DFT results

Within HSE06+D3, a sheet of MgI2 [R-3m] (1 layer) is found to have an energy of cleavage of 0.1 J m⁻².

An isolated sheet of VTeSe$_{4}$ [P$\bar{1}$] (1-layer) was studied in rVV10, where its energy of cleavage equals 0.4 J m⁻².